When a free-standing (101) film of 6 cation layers cut from tetragonal (P42/nmc) Hf0.5Zr0.5O2 (indexed on a 3.6 × 3.6 × 5.2 Å cell, Hf and Zr in alternate planes, bare, doped with 1 Y for Hf and 1 interstitial H per 45 Å² cell, dopants in the second cation layer) is calculated with r²SCAN on r²SCAN+rVV10 geometries (remark: the same calculation in r2SCAN+rVV10 missed its lab check; the doped film is only metastable; the doped film is only metastable with the dopants in the middle), the segregation energy ΔE_seg (zero for Y at the film centre, negative = more stable) is -0.542 eV per Y.
When an In atom (bonded to 6 O; 3.75 Å from the defect) at interstitial H (charge +1; as a hydroxyl; nearest metals In at 2.8 Å, Zn at 2.8 Å, In at 2.9 Å, Ga at 3.4 Å and In at 3.7 Å) in non-crystalline In–Ga–Zn oxide with [In]:[Ga]:[Zn] = 10:1:1 is calculated with r²SCAN (remark: not checked against measurements; a learned potential made the glass; includes a lasting rearrangement of the glass; without the cell's charged background, about 0.2 eV higher per unit of positive charge; with the core hole its sign may differ), the initial-state In 1s core-level binding energy shift relative to the In average in the defect-free film is 0.06 eV and the defect-induced initial-state shift in the In 1s binding energy of the same atom is -0.10 eV.
We ran r²SCAN+rVV10 on a surface F atom (bonded to Si of the adsorbate; accepting an H bond from N; 0.9 Å above the adsorbate-free surface's top heavy atom) beside reacted SiH2Cl2 (split into ClFH2Si (with F from the slab, with no bond to the surface) and Cl (on Al)) on AlN(10-10), with one F on each top Al and one H on each top N (surface coverage 1.08 nm⁻²) (remark: other products may be lower) and found that its d(F–Si_ads) is 1.60 Å and its acceptor···H separation in the H bond accepted from N–H is 2.17 Å.
When the reaction AlH(Cp)* → AlH* + (Cp)* on Al/Ru-terminated RuAl(110) is calculated with rev-vdW-DF2 (remark: this method missed its lab check; an adsorbate's ring lies on the surface, and has nearly left its metal), the reaction barrier measured from the adsorbed reactant is 0.48 eV.
We ran r²SCAN+rVV10 on a shorted FeCAP made of (001)-oriented Pca21 Hf0.5Zr0.5O2 and W(110) electrodes (N = 8 cation planes, ordered solid solution, bcc W coherently strained to the film, abrupt single-domain slab, polarization measured from cubic Fm-3m fluorite, P along bottom→top, one O atom inserted between cation planes 5 and 6 from the bottom, one O per 79 Å² in-plane, neutral cell, planes indexed from the interface the polarization points away from) (remark: not checked against measurements) and found that its ΔE_band relative to E_F at cation plane no. 1 (defective − defect-free) is 0.08 eV, its ΔE_band relative to E_F at cation plane no. 2 (defective − defect-free) is 0.20 eV, its ΔE_band relative to E_F at cation plane no. 3 (defective − defect-free) is 0.29 eV, its ΔE_band relative to E_F at cation plane no. 4 (defective − defect-free) is 0.35 eV, its ΔE_band relative to E_F at cation plane no. 5 (defective − defect-free) is 0.42 eV and its ΔE_band relative to E_F at cation plane no. 6 (defective − defect-free) is 0.36 eV.
When F incorporated on the O sublattice (F_O) in corundum (Al2O3) (spin magnetic moments of 1 and 0 μB in charge states 0 and -1, respectively) is calculated with HSE06 + one-dimensional multiphonon theory (remark: one charge is never the lowest (negative U); it has rearranged away from the named sites; one vibration describes it poorly; from an extrapolated curve; such values missed their lab check badly, and real capture can be far faster), the direct nonradiative multiphonon electron capture cross section at T = 300 K, initial charge state 0 is 2.3e-16 cm², the direct nonradiative multiphonon electron capture cross section at T = 150 K, initial charge state 0 is 2.6e-18 cm², the direct nonradiative multiphonon electron capture cross section at T = 450 K, initial charge state 0 is 1.6e-15 cm², the direct multiphonon rate coefficient for electron capture at T = 300 K into the defect with initial charge q = 0 is 4.4e-09 cm³/s and the activation energy of the electron capture cross-section near 300 K, charge state 0 is 0.14 eV.
When the reactant complex of the gas-phase abstraction Ni(dmap)2 + CH3 → Ni(CH3N(CH3)CH2CH(CH2)O)(dmap) + CH4 (doublet; dmap: 1-dimethylamino-2-propoxide) is calculated with PW6B95-D3(BJ)//ωB97X-D3(BJ) (remark: not checked against measurements), the enthalpy relative to the separated reactants at 298 K is -12.0 kJ mol⁻¹.
We ran r²SCAN on a defect pair of a C interstitial and Ti incorporated on the Si sublattice (C_i–Ti_Si) in 4H-SiC [P63mc, no. 186] (4H, q = 0, Si site with 4 C at 1.88–1.89 Å and C site with 4 Si at 1.89 Å) and found that its q_Bader(Si) averaged over 2 atoms 2.9 Å from the defect center is 2.74 e, its q_Bader(C) averaged over 2 atoms 3.1 Å from the defect center is -2.71 e, its q_Bader(Si) averaged over 2 atoms 3.6 Å from the defect center is 2.73 e, its net Bader charge of one carbon atom located 3.7 Å from the centre of the defect is -2.71 e, its net Bader charge of one silicon atom located 3.9 Å from the centre of the defect is 2.74 e and its net Bader charge of one silicon atom located 4.4 Å from the centre of the defect is 2.73 e.
We ran HSE06 on interstitial H near the Al2O3/Ge(001) interface (0.9 Å into the amorphous Al2O3 from interface 1, the upper (001) face of Ge against Al2O3, bonded to 1 O at charge +1, bonded to 1 O at charge -1) (remark: one site in one model; the H stays a proton, with its electrons on the stack's own atoms; this method missed its lab check) and found that its isotropic 73Ge hyperfine parameter at the most spin-polarized atom in charge state 0 is -325.7 MHz.
When Ag on Zn's site next to Na on Zn's site in zinc-blende ZnS [F-43m] (in its lowest form at each charge) is calculated with HSE06 (remark: not checked against measurements), the lowest eigenvalue of the elastic dipole tensor in charge state 0 (positive for lattice expansion) is 3.8 eV, the P_2 (q = 0), elastic dipole tensor eigenvalue with P_1 ≤ P_2 ≤ P_3 (positive for expansion) is 12.8 eV and the elastic dipole tensor, max. principal value (q = 0, > 0 for expansion) is 14.6 eV.
When the elementary step *Co(tmeda)Cl2 + *AlCl3 → *Co(tmeda)Cl + *AlCl4 on CoAl(110) (Al/Co-terminated) (tmeda: tetramethylethylenediamine) is calculated with rev-vdW-DF2 (remark: this method missed its lab check; the program warned about an electronic state; a lower minimum lies just before the saddle; only an estimate, as no saddle converged; further bonds break past the saddle), the E_a relative to separately adsorbed reactants is 0.37 eV.
When an O vacancy near the interface of an amorphous Al2O3 layer on a MoS2 monolayer (2.8 Å from interface 2 in a-Al2O3, coordinated by 3 Al) is calculated with HSE06+D3(BJ) (remark: one site in one model; one charge is only metastable; includes a wider rearrangement of the stack; this method missed its lab check), the optical charge transition level from 0 to +1 with respect to the VBM of single-layer MoS2, positive upward is 2.06 eV, the relaxation energy after the vertical transition from charge 0 to +1 is 0.42 eV and the mass-weighted structural difference between the equilibrium geometries in charge states +1 and 0 is 1.9 amu^½ Å.
We ran optB88-vdW//rev-vdW-DF2 on SiH2I2(ads) → SiH2I(ads) + I(ads) on NbSi2(10-12) (Si termination, Cl precoverage 9.1 nm⁻²) (cell cross-section 1.53 nm^2) (remark: the same calculation in rev-vdW-DF2 missed its lab check on clean surfaces' barriers; the layer has a lower arrangement that the search missed; the surface itself rearranges; counts from the reactant's rearranged layer; the top may be too high, as its layer is in a higher form than the reactant's; the search may have missed a lower arrangement of the layer; may include a further rebuilding of the surface; it binds differently on the clean surface) and found that its transition-state destabilization relative to the clean surface, both energies referenced to the gas (positive = less stable) is 3.76 eV.
When the aqueous conversion of [La(C4H3O6)(H2O)6] (tricapped trigonal prismatic, singlet, ligand bound by 1 alcohol O, 1 alcohol OH and 1 carboxyl O, protonated at coordinated alcohol O) to [La(C4H3O6)(H2O)5] (dodecahedral, singlet, ligand bound by 1 alcohol O, 1 alcohol OH and 1 carboxyl O, protonated at coordinated alcohol O) (balanced by liquid water; ligand, in any protonation state: L-tartrate) is calculated with PBE0-D3(BJ)/SMD//B3LYP-D4 with no outer waters (remark: not checked against measurements), the standard Gibbs energy change (ΔG°, 25 °C) is -6.2 kJ mol⁻¹.
When the band of the torsion of OH bonded to Si (one mode per cell) at the reacting site after the step O-H* + Mo(NtBu)2(NMe2)2 → O-Mo(NtBu)2(NMe2)* + HNMe2 on low-cristobalite SiO2(101) (single-silanol coverage: 4.9 nm⁻²) (supercell cross-section 1.6 nm²) is calculated with PBEsol (remark: not checked against measurements; the product may have lower forms; rough, from few k-points), the total in-plane IR intensity per cell (both components added) is 2.4 km/mol.
When Y on Cd's site in zinc-blende CdTe [F-43m] (in its lowest form at each charge) is calculated with DD-r²SCAN (remark: not checked against measurements), the relaxation volume in charge state +1 with the Fermi level at the valence band maximum is 19.6 Å^3, the defect relaxation volume in charge state +1 at E_F = E_CBM is 33.0 Å^3, the dE_f/dε_∥ ((001) biaxial strain, tension positive, charge state +1, E_F = E_VBM) is -34 meV/% and the slope of defect formation energy vs. tensile strain, uniaxial stress along [110], charge +1, Fermi level at the valence band edge is -17 meV/%.